Computed values

With DFT-r2SCAN, we obtain for fluorine interstitial (F_i) in amorphous Ga-Zn oxide with Ga:Zn = 1:5 (Fermi level at the conduction band minimum, against ½F2) (remark: a learned potential made the glass; not checked against measurements) a site-to-site variation (standard deviation) of ΔHf for the defect with charge -1 of 0.25 eV.